First-principles data

Crystal; Symmetry; Functional; Atomic volume [A^3/atom]
Ga2In2TeS3Se2; #1; r²SCAN; 27.3
Mo4ZnGaC2; #187; GGA-PBEsol; 13.0